Computed values

Within CCSD(T)//ωB97X-D3(BJ), H⁺ fragment ion production via e⁻ + ZrH4 → ZrH3 + H⁺ + 2e⁻ in the gas phase (remark: not checked against measurements) is found to have a thermochemical threshold energy at 0 K of 16.68 eV.
Within LAK on r2SCAN geometries, an O atom (bonded to 2 Ga and 1 Zn at 1.85 to 1.90 Å) in amorphous In-Ga-Zn oxide (In:Ga:Zn = 1:2:1) (defect-free, quenched sample 4) (remark: such values missed their lab check; a learned potential made the glass) is found to have a quadrupole coupling C_Q of ¹⁷O of 5.23 MHz.
Within ωB97M-V//PBE0-D3(BJ), the gas-phase reaction SiCl3N(C(CH3)(NCH(CH3)2))(CH(CH3)2) → CH3CH(CH3)NC(CH3)NC(CH3)CH3 + SiHCl3 (remark: this method missed its lab check on main-group barriers) is found to have an activation enthalpy at 298 K (one step) of 224.3 kJ/mol.
Within scalar-relativistic r2SCAN, the magnesium–sulfur neutral-atom pair in isolation (energetically most favorable electronic state identified) is found to have a highest occupied orbital energy (0.125 Å apart) of -3.85 eV, a highest occupied orbital energy (0.15 Å apart) of -4.19 eV, a highest occupied orbital energy (0.2 Å apart) of -4.70 eV, a highest occupied orbital energy (0.25 Å apart) of -5.11 eV, a highest occupied orbital energy (0.3 Å apart) of -5.27 eV and a highest occupied orbital energy (0.35 Å apart) of -5.05 eV.
Within ωB97M-V/SMD//B3LYP-D4, Ge-Si bond breaking by OH⁻(aq) in SiGe modeled as a GeH(OH)2-SiH3 cluster (3 extra explicit H2O, [etchant] = 1 M, associative pathway) (remark: this method missed its lab check; ωB97M-V's barriers for Ge and SiGe are far above those from measured etch rates) is found to have a Gibbs energy barrier at 25 °C (largest rise from the reactants or any minimum reached first) of 79.2 kJ/mol, a log10 of the Eyring rate per bond in s⁻¹ (25 °C, 1 mol/L of etchant) of -1.1 and a log10 of the second-order Eyring rate constant per bond in L mol⁻¹ s⁻¹ (25 °C, dilute limit) of -1.1.
Within r2SCAN ΔSCF, the amorphous phase of In-Ga-Zn-O with 2:1:1 cation stoichiometry (pristine, quenched model 5) (remark: such values missed their lab check; a learned potential made the glass) is found to have a change in the mean binding-energy difference O 1s less In 3d (relative to crystalline In2O3) of 0.04 eV, a change in the mean binding-energy difference O 1s less Ga 2p (relative to crystalline β-Ga2O3) of -0.28 eV and a change in the mean binding-energy difference O 1s less Zn 2p (relative to crystalline ZnO) of -0.26 eV.
Within a collision-limit estimate on CCSD(T)//PBE0-D3(BJ), the gas-phase reaction BMe3(NMe3) → BMe3 + NMe3 (remark: not checked against measurements) is found to have a log10 of an upper bound on the high-pressure rate constant in s⁻¹ (200 °C) of 11.5 and a log10 of an upper bound on the high-pressure rate constant in s⁻¹ (300 °C) of 12.9.
the second transition state in the aqueous oxidation of the Si-Ge bond of SiH2(OH)-Ge(SiH3)3 (a cluster model of SiGe) by HO2⁻ (3 further explicit waters, etchant at 1 mol/L, multistep oxidation; at this point: Ge-O forms, Si-Ge breaks, O-O breaks and H transfer) was studied in B3LYP-D4/C-PCM, where its Si-Ge distance (bond to the leaving group) equals 2.654 Å and its magnitude of the imaginary frequency equals 373 cm-1.
Within r2SCAN+rVV10, lanthanum-doped Hf0.5Zr0.5O2, monoclinic P21/c polymorph, 12.5% cation-site substitution, 3.12% of O sites vacant as compensation (0% biaxial strain relative to the polar phase's (001) plane, lowest-energy orientation for this phase, one Hf14Zr14La4O62 SQS cell) is found to have a mean Born effective charge of La of 4.29 e, a mean Born effective charge of Hf of 5.14 e, a mean Born effective charge of Zr of 5.19 e and a mean Born effective charge of O of -2.61 e.
Within transition-state theory on r2SCAN+rVV10, bis(2,4-dimethylpentadienyl)ruthenium adsorbed on amorphous Si3N4 surface with 4.3 NH2 nm⁻² and 4.3 NH nm⁻² (surface cell area 1.16 nm²) (remark: not checked against measurements; one patch of a glass that a learned potential made; the slab has a lower form) is found to have a Arrhenius activation energy of molecular desorption (250 °C) of 0.78 eV, a log10 of the prefactor of molecular desorption in s⁻¹ (250 °C) of 17.7, a log10 of the rate constant of molecular desorption in s⁻¹ (150 °C) of 8.4, a log10 of the rate constant of molecular desorption in s⁻¹ (250 °C) of 10.2, a log10 of the rate constant of molecular desorption in s⁻¹ (350 °C) of 11.4 and a log10 of the rate constant of molecular desorption in s⁻¹ (450 °C) of 12.2.
IrAl (CsCl prototype), Σ5 (310)[001] symmetric tilt GB, Al on Ir site (Ir site at 2.1 Å from the GB plane, 1 antisite/0.85 nm²) was studied in DFT-r2SCAN (remark: not checked against measurements), where its segregation energy from a substitutional site in bulk IrAl (negative if bound) equals -0.52 eV.
The vacancy in diamond cubic elemental silicon (most stable configuration of each charge state) was studied in DD-r2SCAN, where its relaxation volume (charge +1, Fermi level at the valence band top) equals -7.6 Å³, its relaxation volume (charge +1, Fermi level at the conduction band bottom) equals -10.3 Å³, its slope of the formation energy with tensile biaxial strain in the (001) plane (charge +1, Fermi level at the valence band top, minimum over orientations) equals 59 meV/%, its slope of the formation energy with tensile biaxial strain in the (001) plane (charge +1, Fermi level at the valence band top, maximum over orientations) equals 59 meV/%, its slope of the formation energy with tensile strain under uniaxial stress along [110] (charge +1, Fermi level at the valence band top, minimum over orientations) equals -7 meV/% and its slope of the formation energy with tensile strain under uniaxial stress along [110] (charge +1, Fermi level at the valence band top, maximum over orientations) equals 62 meV/%.
Within PBE0-D3(BJ)/SMD//B3LYP-D4, the aqueous oxidation of the Si-H bond of Si(BH3⁻)(SiH3)(OH)-H (a cluster model of silicon with boron) by H2O2 (3 additional explicit water molecules, 1 M etchant, single-step oxidation) (remark: this method missed its lab check; B3LYP-D4 and ωB97M-V disagree, so the saddle may be misplaced) is found to have a Gibbs energy barrier at 25 °C (largest rise from the reactants or any minimum reached first) of 111.3 kJ/mol and a log10 of the Eyring rate per bond in s⁻¹ (25 °C, 1 mol/L of etchant) of -6.7.
the reaction PF3(a) → PF2(a) + F(a) on IrSi(011), Si termination, b < a < c axis convention was studied in rev-vdW-DF2 (remark: this method missed its lab check), where its activation barrier from the adsorbed reactant equals 0.36 eV and its energy of the transition state relative to the gas-phase reactant equals -0.94 eV.
Within ωB97M-V/SMD//B3LYP-D4, the first intermediate in the aqueous cleavage of the Si-Si bond of SiH2(OH)-Si(SiH3)3 (a cluster model of silicon) by OH⁻ (3 further explicit waters, etchant at 1 mol/L, associative path; at this point: adduct) is found to have a Si-Si Wiberg bond order (bond to the leaving group) of 0.65, an intrinsic atomic orbital charge on the central Si of 1.10 e and an intrinsic atomic orbital charge on the leaving Si of -0.31 e.
Within r2SCAN ΔSCF on r2SCAN+rVV10 geometries, an N atom (in C8H26N4Zr; bonded to 2 C and Zr; one of 2 alike) of reacted Zr(NMe2)4 (turned into C8H26N4Zr (with H2 from the slab, on O)) on OH-terminated amorphous SiO2 (4.1 OH nm⁻²) (at a coverage of 0.69/nm²) (remark: not checked against measurements; one small patch, and a learned potential made the glass; the surface is metastable, as it has a lower form; other products may be lower) is found to have a core-level N 1s binding-energy shift (relative to N bonded to 2 C and Zr in gaseous Zr(NMe2)4) of 0.48 eV, an initial-state part of the N 1s shift (relative to N bonded to 2 C and Zr in gaseous Zr(NMe2)4) of 1.11 eV and a final-state (screening) part of the N 1s shift (relative to N bonded to 2 C and Zr in gaseous Zr(NMe2)4) of -0.63 eV.